Calculated properties

Calculations on PbZn3S4 (P3m1) with DFT-r2SCAN (remark: without LO-TO splitting) yield a highest phonon wavenumber at q = 0 (without LO–TO splitting) of 336 cm-1. Measurements on unstrained AlCu (body-centered orthorhombic) find a band gap of 0 eV (metallic, no gap). Calculations on AlCu (R-3m) (in the NiCu lattice) with PW91 yield a computed energy gap of 0.00 eV. Calculations on WMo2CrN4 (P3m1) (under uniaxial strain of -1.5% in the [0001] direction) with DFT-PBEsol yield a cell volume per atom of 9.3 Å³ per atom. With PET-OMat-S (machine-learned potential), we obtain for LiPt3B (P6/mmm) a lowest q = 0 optical phonon frequency ν_opt (minus sign if imaginary) of 45.27 cm-1.